Computed values

| crystal | system | functional | remark | result |
|---|---|---|---|---|
| gaseous NbI3 | name: niobium triiodide | ωB97M-V//ωB97X-D3(BJ) | - | weight of Nb-centered 4d orbitals in the relaxed anion's excess-electron orbital 80 %; weight of I-centered 5p orbitals in the relaxed anion's excess-electron orbital 17 %; rms radius of the anion orbital holding the extra electron after geometry relaxation 1.7 Å |
| gaseous NbBr4 | name: niobium tetrabromide | ωB97M-V//ωB97X-D3(BJ) | - | weight of Nb-centered 4d orbitals in the relaxed anion's excess-electron orbital 69 %; weight of Br-centered 4p orbitals in the relaxed anion's excess-electron orbital 26 %; contribution from outside the free atoms' occupied shells to the extra electron's orbital in the optimised anion 5 %; rms radius of the anion orbital holding the extra electron after geometry relaxation 1.7 Å |
| gaseous NbF5(AsH3) | name: (arsine)pentafluoroniobium | ωB97M-V//ωB97X-D3(BJ) | - | weight of Nb-centered 4d orbitals in the relaxed anion's excess-electron orbital 69 %; weight of F-centered 2p orbitals in the relaxed anion's excess-electron orbital 20 %; contribution from outside the free atoms' occupied shells to the extra electron's orbital in the optimised anion 9 %; rms radius of the anion orbital holding the extra electron after geometry relaxation 1.4 Å |
| gaseous NbCl | name: niobium monochloride | ωB97M-V//ωB97X-D3(BJ) | a ground state's spin is unsure | weight of Nb-centered 4d orbitals in the relaxed anion's excess-electron orbital 85 %; weight of Cl-centered 3p orbitals in the relaxed anion's excess-electron orbital 6 %; contribution from outside the free atoms' occupied shells to the extra electron's orbital in the optimised anion 9 %; rms radius of the anion orbital holding the extra electron after geometry relaxation 1.6 Å |
| gaseous Nb(O)H | name: hydridooxoniobium | ωB97M-V//ωB97X-D3(BJ) | a ground state's spin is unsure | weight of Nb-centered 4d orbitals in the relaxed anion's excess-electron orbital 38 %; weight of Nb-centered 5s orbitals in the relaxed anion's excess-electron orbital 27 %; weight of H-centered 1s orbitals in the relaxed anion's excess-electron orbital 7 %; weight of O-centered 2p orbitals in the relaxed anion's excess-electron orbital 5 %; contribution from outside the free atoms' occupied shells to the extra electron's orbital in the optimised anion 23 %; rms radius of the anion orbital holding the extra electron after geometry relaxation 2.0 Å |
| gaseous Nb(NtBu)H | name: (tert-butylimido)hydridoniobium | ωB97M-V//ωB97X-D3(BJ) | a ground state's spin is unsure | weight of Nb-centered 4d orbitals in the relaxed anion's excess-electron orbital 65 %; weight of Nb-centered 5s orbitals in the relaxed anion's excess-electron orbital 14 %; weight of N-centered 2p orbitals in the relaxed anion's excess-electron orbital 5 %; weight of H-centered 1s orbitals in the relaxed anion's excess-electron orbital 5 %; contribution from outside the free atoms' occupied shells to the extra electron's orbital in the optimised anion 11 %; rms radius of the anion orbital holding the extra electron after geometry relaxation 1.8 Å |
| gaseous Nb(NtBu)Br | name: bromo(tert-butylimido)niobium | ωB97M-V//ωB97X-D3(BJ) | - | weight of Nb-centered 4d orbitals in the relaxed anion's excess-electron orbital 67 %; weight of Nb-centered 5s orbitals in the relaxed anion's excess-electron orbital 26 %; rms radius of the anion orbital holding the extra electron after geometry relaxation 1.7 Å |